CdCaBaS3 (Cmcm, #63) by PBEsol => static εr 14.2